Task: estimate the r2SCAN+D3(BJ)-ATM result for Ca2RhLiN (P4/mmm).
Answer: volume 19.1 Å³ per atom

Task: estimate the r2SCAN result for V$_3$Mn (#65).
Answer: lowest optical phonon at the zone centre (negative if imaginary) 142.6 cm⁻¹

Q: What does PBEsol give for CaLaS$_2$ (#123)?
A: The lowest optical phonon at the zone centre (negative if imaginary) is 110.1 cm⁻¹, the resistivity from phonons at 300 K (in the basal plane) is 12.97 μΩ cm, the resistivity from phonons at 300 K (along c) is 14.54 μΩ cm, the electron-phonon coupling constant λ is 0.203 and the electrons' mean free path at 300 K is 14.12 nm.

Q: What does r2SCAN give for CaSnTe$_2$ (#123)?
A: The electron effective mass is 0.11 electron masses.

Q: What does PBEsol give for CsCl-type KH?
A: The mean electronic relative permittivity is 3.236, the long-wavelength refractive index (mean over directions) is 1.799 and the birefringence (extraordinary less ordinary index) is 0.000.
Measurements on KH (cubic, Fm-3m) find a refractive index of 1.453 (at 589 nm).

Task: estimate the SCAN+rVV10 result for Cu$_2$ZnSiS$_2$Se$_2$ (#42).
Answer: electron effective mass 0.17 electron masses

Q: What does PBEsol give for Mo$_2$RhIr (#47)?
A: The longitudinal speed of sound in a polycrystal is 6.326 km/s, the transverse speed of sound in a polycrystal is 3.611 km/s and the elastic Debye temperature is 491.1 K.

Task: estimate the HSE06 result for Cd$_2$Zn$_3$S$_2$Se$_3$ (#160) (+1% biaxial strain in the (11-20) plane).
Answer: volume 24.3 Å³ per atom

Q: What does PBEsol give for Mg$_3$BAsO$_3$ (#194)?
A: The hole mass (harmonic mean over directions) is 0.191 m_e.

Task: estimate the HSE06 result for AgRhS2 (P3m1).
Answer: volume 18.1 Å³ per atom

Task: estimate the RPA@r2SCAN result for RbSrIrH$_6$ (#216).
Answer: formation energy -0.52 eV per atom

Q: What does PBEsol+D3(BJ) give for GaAlPSb (#25)?
A: The calculated smallest direct gap is 0.348 eV.

Task: estimate the r2SCAN+D3(BJ) result for La$_4$CuIn$_3$ (#25) (-0.5% uniaxial strain along [010]).
Answer: volume 30.4 Å³ per atom

Q: What does PBEsol+DMFT give for BaRuPb$_2$O$_6$ (#148) (on the lattice of CaRuPb2O6)?
A: The largest lasting moment of a d shell in the paramagnet is 1.027 μB, the largest instantaneous moment of a d shell is 1.918 μB and the mass enhancement of the quasiparticles is 2.092.

Task: estimate the PBEsol result for Zr$_2$W (#12) (on the lattice of Ti2W).
Answer: calculated band gap 0.00 eV

Q: What does LDA give for Pb$_5$SeTe$_4$ (#12) (+1% biaxial strain in the (010) plane)?
A: The volume is 32.2 Å³ per atom.

Task: estimate the AM05+SOC result for MoWRh$_6$ (#187) (remark: doubtful: it includes the strain energy of another functional's geometry).
Answer: formation energy -0.27 eV per atom

Q: What does PBEsol give for CdSiN2 (I-42d) (-1.2% biaxial strain in the (001) plane)?
A: The energy relative to the unstrained cell is 2.359 meV/atom and the mean in-plane stress, positive in tension is -2.655 GPa.

Q: What does PBEsol give for InCu$_3$O$_2$ (#3) (remark: without LO-TO splitting)?
A: The highest zone-center phonon is 658 cm⁻¹.

Task: estimate the AK13 result for MgZnGeSiP4 (I-4).
Answer: electron effective mass 0.61 electron masses

Q: What does r2SCAN give for BaSrSbF (P4/nmm) (on the lattice of BaSrBiF) (remark: without LO-TO splitting)?
A: The highest zone-center phonon is 209 cm⁻¹.

Task: estimate the r2SCAN+rVV10 result for Ge$_2$PtS$_6$ (#12).
Answer: volume 19.7 Å³ per atom

Q: What does HISS give for BaMn$_2$Sn$_2$ (#139)?
A: The density of states within about 0.2 eV of the Fermi level is 0.109 states/eV per atom and the largest spin moment on one atom is 4.650 μB.

Task: estimate the r2SCAN result for chalcopyrite ZnSnP$_2$ (#122) (+1.6% uniaxial strain along [001], other dimensions held).
Answer: calculated smallest direct gap 1.129 eV
When unstrained ZnSnP2 (I-42d) is measured, the band gap is 1.66 eV (298 K, direct).